monoclinic HfO2 in P21/c, Ba on Hf's site next to F on O's site, charge -1, on the O site with 3 Hf at 2.04 to 2.14 Å, atom: Hf with 6 O at 2.04 to 2.21 Å and 1 F at 2.05 Å, 2.1 Å from the defect | r2SCAN | ground-state partial charge on hafnium from Bader analysis: 2.65 e | Δq_Bader(Hf) relative to the pristine bulk: 0.00 e
amorphous InGaZnO4 with a surface OH density of 6.9 nm⁻², band of the bend of OH bonded to Ga (the higher in wavenumber of 2 such; one mode per cell) at the reacting site after the step O-H* + O-AlMe2* → (O)2AlMe* + CH4 (earlier: AlMe3 monomer binds at O-H and loses Me as CH4), lateral cell size 1.2 nm² | r2SCAN+rVV10 (remark: not checked against measurements; one small patch, and a learned potential made the glass; noisy force constants; the product may have lower forms) | surface-normal component of the infrared intensity per cell: 26 km/mol
tetragonal hafnium orthosilicate (HfSiO4) in I41/amd, No. 141, hafnium-site iron, charge +1, spin 7/2, about C1 symmetry, nucleus: O with 1 Si at 1.69 Å and 1 Fe at 2.12 Å, 2.12 Å from the atom with the most spin | DD-PBE0 on HSE06 geometries | ¹⁷O hyperfine coupling (Axx + Ayy + Azz)/3: -18.9 MHz | ¹⁷O anisotropic HFCC A_aniso (A∥ = A_iso + 2A_aniso): -13.5 MHz | ¹⁷O quadrupolar coupling constant CQ: -10.3 MHz | N↑ − N↓ in the atom's Voronoi cell: 0.726 electrons
cassiterite (stannic oxide), defect pair of tin-site aluminum and tin-site aluminum, charge 0, spin 1, about C1 symmetry, nucleus: Sn with 6 O at 2.06 to 2.10 Å, 3.54 Å from the atom with the most spin | DD-PBE0 on HSE06 geometries | N↑ − N↓ in the atom's Voronoi cell: -0.001 electrons
O_i near Al2O3/As-terminated In0.5Ga0.5As(001), 8.6 Å into the In0.5Ga0.5As from interface 1, the upper As-terminated (001) face of In0.5Ga0.5As against Al2O3, bonded to 1 As + 1 Ga at charge 0, bonded to 2 Ga + 2 In at charge -2 | TASK (remark: one site in one model; one charge is only metastable; its depth differs with its charge; the same calculation in HSE06 missed its lab check) | energy of the 0/-2 transition level relative to the valence-band edge of In0.5Ga0.5As: 1.01 eV
interstitial H near the interface of HfO2 on GaN(0001), 2.5 Å into the GaN from interface 1, the Ga face, (0001), of GaN against HfO2, bonded to 1 N at charge +1, bonded to 3 Ga at charge -1 | HSE06 (remark: one site in one model) | total spin magnetization in charge state +1: 0.00 μ_B | nearest-neighbour distance of the H atom (H–N), q = +1: 1.029 Å | IAO charge of the H atom, charge state +1: 0.30 e
gas-phase protolysis TiCp(OH)2Cl + H2O → TiCp(OH)3 + HCl | transition-state theory with Eckart tunneling on r2SCAN-D4//ωB97X-D3(BJ) (remark: the same calculation in ωB97M-V missed its lab check on rates) | common logarithm of the high-pressure limiting rate coefficient in cm³ molecule⁻¹ s⁻¹ at 100 °C: -17.5 | common logarithm of the high-pressure limiting rate coefficient in cm³ molecule⁻¹ s⁻¹ at 200 °C: -16.9 | common logarithm of the high-pressure limiting rate coefficient in cm³ molecule⁻¹ s⁻¹ at 300 °C: -16.5 | common logarithm of the high-pressure limiting rate coefficient in cm³ molecule⁻¹ s⁻¹ at 400 °C: -16.2
Si-terminated bare CoSi2(111) surface (outermost trilayer Si-Co-Si), C atom (in CH3; bonded to 3 H, and to Si of the surface) of reacted AlMeCl2 (split into AlCl2 (on Co) and CH3 (on Si)), adsorption density 0.91 nm⁻² | r2SCAN ΔSCF on r2SCAN+rVV10 geometries (remark: its lab check passed, but had no case like this; other products may be lower) | C 1s core-level binding energy relative to EF (calibrated against one experimental peak): 282.97 eV
amorphous In-Ga-Zn oxide (In:Ga:Zn = 10:1:1), Zn atom (bonded to 4 O and 1 H; to 4 O without the defect; 1.97 Å from the defect) at an O vacancy holding one H (charge +1; as H on metal; the missing O was bonded to 1 In, 1 Ga and 1 Zn; nearest metals Ga at 1.8 Å, Zn at 2.0 Å, In at 2.2 Å, In at 3.3 Å and In at 3.7 Å) | r2SCAN (remark: such values missed their lab check; a learned potential made the glass; the structure isn't a minimum in HSE06) | C_Q (e²qQ/h) of ⁶⁷Zn: 29.2 MHz | quadrupole asymmetry parameter η: 0.18
orthorhombic zirconium disilicide (ZrSi2) in Cmcm, No. 63, free-standing (001) slab, 0.55 nm thick,, 3 atomic layers thick, [100] transport direction, T = 300 K | r2SCAN (remark: not checked against measurements) | Sharvin conductance per unit width with EF shifted by -0.2 eV: 4.81 G₀/nm | Sharvin conductance per unit width with EF shifted by -0.1 eV: 4.97 G₀/nm | Sharvin conductance per unit width with EF shifted by +0.1 eV: 5.36 G₀/nm | Sharvin conductance per unit width with EF shifted by +0.2 eV: 5.06 G₀/nm
tetragonal molybdenum disilicide (MoSi2) in I4/mmm, No. 139, molybdenum-site rhenium, element-rich limits at μi = μi(pure element) or where a vacancy formation energy reaches zero, other compounds neglected | optB86b-vdW on r2SCAN geometries (remark: not checked against measurements; may not be converged with the cell's size) | heat of solution of bulk rhenium at the Mo-rich limit: 0.36 eV | heat of solution of bulk rhenium at the Si-rich limit: -1.01 eV
zircon-type ZrSiO4, defect pair of oxygen-site fluorine and zirconium-site lanthanum, charge +1, spin 1/2, about C1 symmetry, nucleus: Si with 4 O at 1.61 to 1.66 Å, 2.87 Å from the atom with the most spin | PBEsol on HSE06 geometries (remark: the defect's images may have set the spin's place) | N↑ − N↓ in the atom's Voronoi cell: -0.002 electrons
wurtzite beryllia in P63mc, No. 186, oxygen-site fluorine, charge -1, Cs symmetry, atom: the defect's F, with 3 Be as neighbours | HSE06 at r2SCAN's lattice | largest wavenumber from the one-atom partial Hessian (rest of the lattice frozen): 606 cm⁻¹
Co substituting for Ti at the (101) twin boundary in C54 TiSi2, 1.24 nm⁻² solute, setting a < b < c | RPBE (remark: not checked against measurements) | segregation energy at the most favorable site relative to the corresponding bulk TiSi2 site, negative if segregating: -0.11 eV
Al(CH3)Cl2* → Al(CH3)Cl* + Cl* on Co(0001) | rev-vdW-DF2 (remark: this method puts whole depositions too far uphill; a bond is so stretched that an adsorbate may be little more than its pieces) | ΔEr (each adsorbed species calculated separately): -0.03 eV
Al(CH3)2Cl(ads) → Al(CH3)2(ads) + Cl(ads) on Al3Ti(110) (Al termination, F precoverage 15.0 nm⁻²), simulation cell of 1.4 nm² in the surface plane | r2SCAN+rVV10//rev-vdW-DF2 (remark: the same calculation in rev-vdW-DF2 missed its lab check on clean surfaces' barriers; the layer has a lower arrangement that the search missed; the surface itself rearranges; the layer rearranges into a higher form than its reference, and a lower one may exist; may include a further rebuilding of the surface; any barrier to entering the layer is left out; only an estimate, as no saddle converged) | ETS − E(gas-phase reactant): -1.15 eV